Simulation summary

| crystal | symmetry | system | method | remark | result |
|---|---|---|---|---|---|
| interstitial Rh in amorphous SiO2 | - | defect charge 0, energetically preferred site of each cell, arithmetic mean over cells | PBEsol on r2SCAN geometries | not checked against measurements; a learned potential made the glass | solution energy relative to bulk Rh 4.26 eV; solution energy referenced to the isolated Rh atom -2.41 eV |
| loss of one N atom from adsorbed CH2N to the surface, forming CH2* and N*, on Si-terminated NiSi2(111) | - | - | harmonic transition-state theory on rev-vdW-DF2 | this method missed its lab check on barriers | log10 k_fwd (s⁻¹) at 200 °C -4.9; log10 k_fwd (s⁻¹) at 300 °C -1.9; log10 k_fwd (s⁻¹) at 400 °C 0.3; log10 of the backward rate constant in site⁻¹ s⁻¹ at 300 °C and unit coverages 6.5 |
| AlH3Cl adsorbed on Al/Co-terminated CoAl(110) | - | - | RPBE//rev-vdW-DF2 | the same calculation in rev-vdW-DF2 missed its lab check | E_form (ref. Al(s), HCl(g), H2(g)) -2.83 eV |
| isolated Ta atom adsorbed on the basal plane of single-layer 1T-PtSe2 | - | reactive adsorption included | rev-vdW-DF2 | the same calculation in r2SCAN+rVV10 missed its lab check; an atom lies within the surface; it reacts with the surface, and a lower structure may well be missing | energy gain on adsorption of an isolated atom, E(slab) + E(free atom) − E(adatom/slab) 7.44 eV |
| MnP-type PdSi | Pnma | - | r²SCAN | not checked against measurements | resistivity–mean free path product for transport along a, constant-λ approximation 10.9 ×10⁻¹⁶ Ω m²; ρ₀λ product along b (constant mean free path approximation) 15.3 ×10⁻¹⁶ Ω m²; c-axis ρ₀λ figure of merit in the constant-mean-free-path approximation 16.4 ×10⁻¹⁶ Ω m²; directionally averaged resistivity–mean free path product, constant-λ approximation 13.8 ×10⁻¹⁶ Ω m² |
| the gas-phase ion-pair formation e⁻ + Zn(CH2Ph)Cl → Zn(CH2Ph)⁺ + Cl⁻ + e⁻ | - | - | r2SCAN-D4//ωB97X-D3(BJ) | not checked against measurements | thermodynamic energy threshold E_thr at 0 K 7.67 eV |
| bare Ru(0001) | - | reaction [C4H9S]* + Ru(EtCp)(dmpd) → dmpd* + [C4H9S]Ru(EtCp) (Ru(EtCp)(dmpd) = (2,4-dimethylpentadienyl)(ethylcyclopentadienyl)ruthenium) at a full inhibitor layer of butanethiol (bound by BuSH → C4H9S* + ½ H2; 5.7 per nm²), less one molecule per cell,, 1.57 nm² cell | rev-vdW-DF2//r2SCAN+rVV10 | not checked against measurements; a higher saddle may lie on the way; from a constrained structure, not a true saddle | TS energy relative to separated reactants 3.05 eV; barrier height measured from the adsorbed state 3.60 eV |
| outward hopping of atomic N at the W(110) facet | - | 1.8 N atoms/nm², from the lowest-energy site at a depth of 2.15–4.3 Å to the lowest-energy site within 2.15 Å below the surface | r2SCAN+rVV10 + harmonic transition-state theory on rescaled rev-vdW-DF2 geometries and vibrations | - | decimal logarithm of the rate constant k in reciprocal seconds at 200 °C 0.1; decimal logarithm of the rate constant k in reciprocal seconds at 300 °C 2.3; decimal logarithm of the rate constant k in reciprocal seconds at 400 °C 3.9 |
| GaInZnO4 | R3m | beryllium-on-indium substitution | DD-RSH-CAM | a further charge may be stable; this method missed its lab check | lowest stable charge state -1 e |
| zinc-blende ZnS(110), with one H2S for each top Zn, a third of them split into SH and H | - | reaction S-H* + SiMe3(NMe2) → S-SiMe3* + HNMe2 (first ligand exchange), A = 1.22 nm² per surface cell | r2SCAN+rVV10 | the reference surface relaxed to a lower form; the saddle covers only a later part of the step | transition-state interatomic distance of the H–N bond made in the reaction 1.03 Å; transition-state interatomic distance of the Si–S bond made in the reaction 2.61 Å; R(S-H) in the transition-state geometry, bond broken 2.22 Å; R(Si-N) in the transition-state geometry, bond broken 2.27 Å; lower bound on the imaginary vibrational wavenumber of the transition state 101 1/cm |
| Si-I | - | hydrogen interstitial defect adjacent to a gold substitutional, charge 0, spin 1, about Cs symmetry, nucleus: Si with 4 Si at 2.36 to 2.37 Å, 6.01 Å from the atom with the most spin, mean of 2 alike | HSE | the ground state is unsure; the isotropic part lacks core polarization | ²⁹Si a_iso -10.6 MHz; anisotropic ²⁹Si hyperfine constant b (A∥ = a + 2b) -2.23 MHz |
| gas-phase dissociative electron attachment e⁻ + AlH2(OtBu) → AlH2⁻ + OtBu | - | - | PBE0-D3(BJ)//ωB97X-D3(BJ) | not checked against measurements | thermodynamic energy threshold E_thr at 0 K 3.74 eV |
| zinc-blende SiGe | - | copper-on-silicon substitution, an ordered alloy, charge -2, spin 1/2, about Cs symmetry, nucleus: Si with 4 Ge at 2.39 to 2.41 Å, 5.96 Å from the atom with the most spin | r2SCAN on HSE06 geometries | the isotropic part lacks core polarization | ²⁹Si a_iso -11.6 MHz; anisotropic ²⁹Si hyperfine constant b (A∥ = a + 2b) -2.09 MHz |
| reaction GeCl4(g) + SiH4(g) → GeCl3SiH3(g) + HCl(g) | - | - | ωB97X-D3(BJ) | - | distance between the newly bonded Ge and Si atoms in the first product 2.36 Å; Mayer bond order (MBO) of the newly formed Ge–Si bond in the first product 0.87; Hirshfeld stockholder charge on the first product's germanium atom 0.32 e; H-Cl bond length in the second product (bond formed by the reaction) 1.28 Å; Mayer bond order of the new H-Cl bond in the second product 0.99 |
| CH3CH2CH2C adsorbed on the Si-terminated (112) surface of tetragonal WSi2 | - | - | rev-vdW-DF2 | this method missed its lab check | reaction energy of formation from gaseous CH4 and gaseous H2 2.43 eV |
| fluorine substituting for oxygen in amorphous indium gallium zinc oxide (In:Ga:Zn = 3:1:2) | - | - | HISS | a learned potential made the glass; not checked against measurements; the sites that gave a value needn't be typical | standard deviation over sites of the reaction energy for filling the O vacancy from ½F2 (charge 0 when empty, +1 when filled, Fermi level at the CBM) 0.56 eV; standard deviation over sites of the reaction energy for filling the O vacancy from ½F2 (charge +2 when empty, +1 when filled, Fermi level at the CBM) 0.61 eV |
| gas-phase dissociation GaF3(PMe3) → GaF2(PMe3) + F | - | - | ωB97M-V//ωB97X-D3(BJ) | not checked against measurements | bond dissociation energy at 0 K 5.60 eV |
| wurtzite AlN with Mg on 12.5% of the cation sites and Si on 12.5% of the cation sites | - | stress-free, one quasi-random Al36Mg6Si6N48 cell | r2SCAN+rVV10 | - | mean Born effective charge of N, ⊥ c -2.52 e; mean Z*∥(N), parallel to c -2.67 e |
| Ga2O3 etching by aqueous HF2⁻ plus NH4⁺ (cluster Ga(OH)2(H2O)-OGa(OH)2(H2O), Ga-O bond broken) | - | 3 extra explicit H2O, [preassociated etchant] = 1 M, via initial coordination of the entering group to the metal | PBE0-D3(BJ)/SMD//B3LYP-D4 | this method missed its lab check; includes the metal's uptake of water; the metal may hold too few waters; forms with a further bridge, which can be much lower, were left out | ΔG of the reactant complex vs. separated reactants (25 °C) -20.4 kJ/mol; activation free energy from the separated reactants to the first transition state (Ga–F bond formation) at 25 °C 10.4 kJ/mol; free energy of intermediate 1 (bond not yet cleaved, new ligand other than water bound to the metal) at 25 °C with respect to the separated reactants -22.1 kJ/mol; Gibbs free energy of TS2 (Ga–F bond formation) relative to the separated reactants at 25 °C -2.3 kJ/mol; relative Gibbs energy ΔG of INT2 (bond uncleaved, incoming non-water group bound to the metal, 25 °C, separated reactants as zero) -41.0 kJ/mol; G(TS3, Ga-O breaking) − ΣG(isolated reactants) at 25 °C -14.8 kJ/mol |
| the gas-phase dissociation SnMe2(OH)2 → SnMe(OH)2 + CH3 | - | - | B2GP-PLYP-D3(BJ)//ωB97X-D3(BJ) | not checked against measurements | bond dissociation energy at 0 K 2.84 eV |
| 3C-SiC | F-43m | Cd on Si's site, charge +1, 3 unpaired electrons, no free-carrier scattering, 1e20 defects/cm³ | HSE06 (partly with r2SCAN force constants) + T-matrix and Boltzmann transport | the same calculation in r2SCAN missed its lab check on dopants that give free carriers; leaves out scattering by the defect's spin or reorientation; from a small supercell, whose images affect the defect strongly | average phonon-defect scattering rate at 2 THz due to the mass difference only 0.75 ns⁻¹; average phonon-defect scattering rate at 3 THz due to the mass difference only 5.8 ns⁻¹; average phonon-defect scattering rate at 4 THz due to the mass difference only 39 ns⁻¹; average phonon-defect scattering rate at 6 THz due to the mass difference only 340 ns⁻¹; average phonon-defect scattering rate at 8 THz due to the mass difference only 85 ns⁻¹; average phonon-defect scattering rate at 12 THz due to the mass difference only 59 ns⁻¹ |
| amorphous In-Ga-Zn oxide (In:Ga:Zn = 1:2:1) | - | O atom (bonded to 1 In, 1 Ga and 1 Zn; 3.70 Å from the defect) at interstitial H (charge -1; as a hydroxyl; nearest metals Ga at 2.5 Å, Ga at 2.6 Å, Ga at 2.6 Å, In at 2.7 Å and Ga at 3.4 Å) | r²SCAN | not checked against measurements; a learned potential made the glass; metals trap two of the electrons, and in HSE06 such forms are almost never as stable as charge +1; includes a lasting rearrangement of the glass; without the cell's charged background, about 0.2 eV higher per unit of positive charge; with the core hole its sign may differ | O 1s XPS binding energy shift (initial-state approximation) referenced to the mean of all O sites in the defect-free film -0.52 eV; initial-state O 1s core-level binding energy shift relative to the same atom in the defect-free structure 0.12 eV |
| Mg on Hf's site in a stack of monoclinic HfO2(010) between TiN(001) electrodes | - | 3.2 Å from the electrode's outer plane at interface 1, in the monoclinic HfO2, at a site bonded to 7 O, 9.4×10¹³ per cm² | r²SCAN | one site in one model | electrons donated by the defect to the electrode (Bader) -0.88; shortest bond distance from the Mg atom, to a neighboring O 1.92 Å; Bader charge on Mg 1.77 e |
| the gas-phase dissociative electron attachment e⁻ + EtSH → CH3CH2S⁻ + H | - | parent molecule: ethanethiol | CCSD(T)//ωB97X-D3(BJ) | not checked against measurements | thermodynamic energy threshold E_thr at 0 K 1.77 eV |